DFT-r2SCAN gives SrNi2SnSb (P4/nmm) a volume of 20.5 A^3/atom.
DFT-r2SCAN predicts that TaCrMn (Imma) has an elastic constant C11 of 302 GPa, an elastic constant C12 of 95.8 GPa, an elastic constant C13 of 149 GPa, an elastic constant C22 of 357 GPa, an elastic constant C23 of 116 GPa and an elastic constant C33 of 315 GPa.
DFT-r2SCAN predicts that LaPd₂Ag₃ (P6/mmm, No. 191) has an ωp of 3.82 eV, a root mean square (RMS) electron velocity on the Fermi surface of 6.33 ×10⁵ m/s, a ρ·λ of 23.2 ×10⁻¹⁶ Ω m², a lowest Drude plasma frequency of 3.22 eV, a Drude plasma energy (maximum over directions) of 4.80 eV and a best-axis ρλ of 16.0 ×10⁻¹⁶ Ω m².
r2SCAN+rVV10 predicts that Fe3GeTe2 (P63/mmc) has an elastic shear modulus of 23.1 GPa, a modulus of elasticity of 60.3 GPa, a transverse contraction ratio of 0.31, a D_calc of 7.05 g/cm^3, a bulk modulus −V(∂P/∂V) of 40.2 GPa and a universal anisotropy of 2.7. In experiments on it, the density is 7.3 g/cm³ (hexagonal, calculated from X-ray cell).
r2SCAN+rVV10 shifted to the HSE06 gap predicts that Na₅CaBr₇ (Cmcm, No. 63) has a n (E ∥ a, λ = 589 nm) of 1.77, a refractive index at 589 nm for light polarized along b of 1.76 and a refractive index for 589 nm light polarised parallel to the c-axis of 1.76.
r2SCAN shifted to the HSE06 gap predicts that AgRhF₆ (P-1, No. 2) has a RI (long-wavelength limit) of 2.74, an electronic part of the relative permittivity (εel) of 7.49, a refractive index n (λ = 589 nm) of 2.27, a Δn (long-wavelength limit) of 0.883, a birefringence at 589 nm of 1.691 and a photon energy at which the direct absorption coefficient reaches 1 μm⁻¹ of 1.60 eV.
DFT-r2SCAN gives Ca₃Er₂UN₆ (C2/m, No. 12) a volume of 14.5 A^3/atom.
DFT-r2SCAN gives LiAc₂IrO₆ (R-3, No. 148) a minimum Ir–O interatomic distance of 1.96 angstrom, a minimum Li–O interatomic distance of 2.07 angstrom and a minimum Ac–O interatomic distance of 2.57 angstrom.